{"formula": "clean Ru(0001)", "case": "reaction HfCp(NMe2)3 → C11H22HfN3* + H* (by C-H scission; HfCp(NMe2)3 = (cyclopentadienyl)tris(dimethylamido)hafnium) at a full inhibitor layer of pivalic acid (bound by tBuCOOH → C5H9O2* + ½ H2; 3.8 per nm²), 1.57 nm² cell, gas at 10 Pa", "xc": "transition-state theory on rev-vdW-DF2//r²SCAN+rVV10", "remark": "not checked against measurements; a product has no bond to the surface, and might desorb; assumes that the H is carried off; with estimated vibrations", "base-10 logarithm of the per-site net rate in s⁻¹ at 150 °C, assuming no competing reactions": -25.8, "base-10 logarithm of the per-site net rate in s⁻¹ at 250 °C, assuming no competing reactions": -22.2, "base-10 logarithm of the per-site net rate in s⁻¹ at 350 °C, assuming no competing reactions": -19.7}
{"formula": "amorphous Al₂O₃ with 7.2 OH/nm²", "case": "reaction O-H* + Ru(tmm)(CO)3 → O-Ru(CO)3(tmm·H)* (Ru(tmm)(CO)3 = tricarbonyl(trimethylenemethane)ruthenium) at a full inhibitor layer of ethanol (bound by EtOH + OH* → C2H5O* + H2O; 5.4 per nm²), 1.11 nm² cell, gas at 10 Pa", "xc": "transition-state theory on HSE06-D3(BJ)//r²SCAN+rVV10", "remark": "not checked against measurements; from a constrained structure, not a true saddle; one patch of a glass that a learned potential made; the final products' energy is unknown; the slab has a lower form; with estimated vibrations", "base-10 logarithm of the per-site net rate in s⁻¹ at 150 °C, assuming no competing reactions": -51.6, "base-10 logarithm of the per-site net rate in s⁻¹ at 250 °C, assuming no competing reactions": -42.1, "base-10 logarithm of the per-site net rate in s⁻¹ at 350 °C, assuming no competing reactions": -35.6}
{"formula": "bare TiN(100) surface", "case": "reaction Mo(cht)(CO)3 → Mo(cht)(CO)2* + CO* (Mo(cht)(CO)3 = tricarbonyl(cycloheptatriene)molybdenum) at a full inhibitor layer of butylphosphonic acid (bound by BuPO3H2 → PC4H10O3* + ½ H2; 5.6 per nm²), 1.78 nm² cell, gas at 10 Pa", "xc": "transition-state theory on optB88-vdW//r²SCAN+rVV10", "remark": "not checked against measurements; a surface atom is drawn up, over an unknown barrier; from a constrained structure, not a true saddle; its electronic state is in doubt; the final products' energy is unknown; with estimated vibrations", "base-10 logarithm of the per-site net rate in s⁻¹ at 150 °C, assuming no competing reactions": -105.0, "base-10 logarithm of the per-site net rate in s⁻¹ at 250 °C, assuming no competing reactions": -85.5, "base-10 logarithm of the per-site net rate in s⁻¹ at 350 °C, assuming no competing reactions": -72.3}
{"formula": "amorphous SiO₂ with 4.1 OH/nm²", "case": "reaction O-H* + MoO2Cl2 → O-MoO2Cl* + HCl at a full inhibitor layer of aniline (bound by aniline + OH* → C6H6N* + H2O; 3.4 per nm²), 1.45 nm² cell, gas at 10 Pa", "xc": "transition-state theory on HSE06-D3(BJ)//r²SCAN+rVV10", "remark": "not checked against measurements; one patch of a glass that a learned potential made; the slab has a lower form; with estimated vibrations", "base-10 logarithm of the per-site net rate in s⁻¹ at 250 °C, assuming no competing reactions": -12.1, "base-10 logarithm of the per-site net rate in s⁻¹ at 400 °C, assuming no competing reactions": -9.4, "base-10 logarithm of the per-site net rate in s⁻¹ at 550 °C, assuming no competing reactions": -7.7}
{"formula": "amorphous Si₃N₄ functionalized with fluorine at 4.3 atoms/nm² and NH at 4.3 groups/nm²", "case": "reaction F* + RuO4 → RuO4F* (bound by one of its O in the place of that F), 1.16 nm² cell, gas at 10 Pa", "xc": "transition-state theory on rev-vdW-DF2//r²SCAN+rVV10", "remark": "this method missed its lab check on sticking probabilities; a higher saddle may lie on the way; its edge-sharing tetrahedra may be unusually reactive; one patch of a glass that a learned potential made; the product can fall back, so it assumes a further step that takes 1 s; the slab has a lower form; with estimated vibrations", "base-10 logarithm of the per-site net rate in s⁻¹ at 150 °C, assuming no competing reactions": -25.3, "base-10 logarithm of the per-site net rate in s⁻¹ at 250 °C, assuming no competing reactions": -23.0, "base-10 logarithm of the per-site net rate in s⁻¹ at 350 °C, assuming no competing reactions": -21.4, "base-10 logarithm of the per-site net rate in s⁻¹ at 450 °C, assuming no competing reactions": -20.3}
{"formula": "clean W(110)", "case": "reaction [C2H6N]* + Hf(NEtMe)4 → NEtMe* + [C2H6N]Hf(NEtMe)3 (Hf(NEtMe)4 = tetrakis(ethylmethylamido)hafnium) at a full inhibitor layer of bis(dimethylamino)dimethylsilane (bound by SiMe2(NMe2)2 → SiC4H12N* + C2H6N*; 1.3 per nm²), 1.48 nm² cell, gas at 10 Pa", "xc": "transition-state theory on rev-vdW-DF2//r²SCAN+rVV10", "remark": "not checked against measurements; from a constrained structure, not a true saddle; the final products' energy is unknown; with estimated vibrations", "base-10 logarithm of the per-site net rate in s⁻¹ at 150 °C, assuming no competing reactions": -38.7, "base-10 logarithm of the per-site net rate in s⁻¹ at 250 °C, assuming no competing reactions": -32.7, "base-10 logarithm of the per-site net rate in s⁻¹ at 350 °C, assuming no competing reactions": -28.6}
{"formula": "amorphous HfO₂ with 6.7 OH/nm²", "case": "reaction [C6H6N]* + Hf(MeCp)2Me(OMe) → Me* + [C6H6N]Hf(MeCp)2(OMe) (Hf(MeCp)2Me(OMe) = methoxo(methyl)bis(methylcyclopentadienyl)hafnium) at a full inhibitor layer of aniline (bound by aniline + OH* → C6H6N* + H2O; 4.2 per nm²), less one molecule per cell,, 1.19 nm² cell, gas at 10 Pa", "xc": "transition-state theory on rev-vdW-DF2//r²SCAN+rVV10", "remark": "not checked against measurements; one patch of a glass that a learned potential made; with estimated vibrations", "base-10 logarithm of the per-site net rate in s⁻¹ at 150 °C, assuming no competing reactions": -24.8, "base-10 logarithm of the per-site net rate in s⁻¹ at 250 °C, assuming no competing reactions": -20.8, "base-10 logarithm of the per-site net rate in s⁻¹ at 350 °C, assuming no competing reactions": -18.1}